Calculated properties

a-InGaZnO4 at a low density of 5.53 g/cm³, Ga atom (bonded to 4 O; to 5 O without the defect; 2.24 Å from the defect) at an O vacancy (charge +2; the missing O was bonded to 2 Ga and 3 Zn; nearest metals Zn at 2.1 Å, Ga at 2.2 Å, Zn at 2.4 Å, Zn at 2.4 Å and Ga at 2.8 Å) by r2SCAN (remark: not checked against measurements; a learned potential made the glass; includes a lasting rearrangement of the glass; without the cell's charged background, about 0.2 eV higher per unit of positive charge; with the core hole its sign may differ) => Ga 1s XPS binding energy shift (initial-state approximation) referenced to the mean of all Ga sites in the defect-free film 0.31 eV, initial-state Ga 1s core-level shift (CLS) from the same atom's binding energy in the pristine structure 0.29 eV